Calculated properties

r²SCAN with spin-orbit coupling gives CdTc2O7S (P3m1) a r²SCAN spin-splitting energy ΔE at the VBM of 0.000 meV, a Rashba parameter at the VBM (r2SCAN) of 0.00 eV Å, a spin splitting at the bottom of the conduction band with the r2SCAN meta-GGA of 0.000 meV, a r2SCAN Rashba coefficient αR at the CBM of 0.03 eV Å and a ΔE_valley (VBM, r2SCAN) of 0.000 meV.